Calculated properties

Within DFT-r2SCAN, Sc2GaSe2F5 in #119 is found to have a formation energy from the elements of -3.13 eV per atom.

SnGeTe2 in #123 was studied in DFT-r2SCAN, where its formation energy from the elements equals -0.10 eV per atom.

Within r²SCAN+rVV10, Tl3SeCl in #63 is found to have a formation energy from the elements of -0.63 eV per atom.

Within DFT-r2SCAN, La2Th in #139 is found to have a formation energy from the elements of 0.00 eV per atom.

Within DFT-r2SCAN, Ti2SnO6 in #12 is found to have a formation energy from the elements of -2.79 eV per atom.

Within r²SCAN+rVV10, Ho2CuSn2Sb2 in #38 (without spin polarization) is found to have a formation energy from the elements of -0.49 eV per atom.

YAc3Nb4O16 in #81 was studied in r²SCAN+rVV10, where its formation energy from the elements equals -3.46 eV per atom.

NaHf2CO2 in #164 was studied in DFT-r2SCAN, where its formation energy from the elements equals -2.27 eV per atom.

Mg3Rh4As in #229 was studied in DFT-r2SCAN, where its formation energy from the elements equals -0.59 eV per atom.

AlTaTe in P4/nmm was studied in DFT-PBEsol, where its formation energy from the elements equals -0.19 eV per atom.

Tl5O2Br in #11 (without spin polarization) was studied in r²SCAN+rVV10, where its formation energy from the elements equals -0.71 eV per atom.

CaHo3Ni4B16 in #6 was studied in DFT-r2SCAN, where its formation energy from the elements equals -0.54 eV per atom.